Crystal  Case  Method  Remark  Fermi-referenced Ti 2p3/2 XPS binding energy calibrated to a single measured peak [eV]
bare (001) surface of C54-TiSi2  surface Ti atom (bonded to 2 H and 8 Si, and to B of the adsorbate; level with the adsorbate-free surface's top heavy atom) beside intact adsorbed B2H6, coverage 0.64 × 10¹⁴ cm⁻²  r2SCAN ΔSCF on r2SCAN+rVV10 geometries  its lab check passed, but had no case like this; the thin slab distorts; the surface is metastable, as it has a lower form; its calibration, in a metal, may not carry over; at best metastable, as a reacted form is lower  453.80
clean TiN(100)  surface Ti atom (bonded to H and 5 N; 0.1 Å above the adsorbate-free surface's top heavy atom) beside reacted HBr (split into Br (on Ti) and H (on Ti)), coverage 0.86 × 10¹⁴ cm⁻²  r2SCAN ΔSCF on r2SCAN+rVV10 geometries  its lab check passed, but had no case like this; its calibration, in a metal, may not carry over; other products may be lower  455.01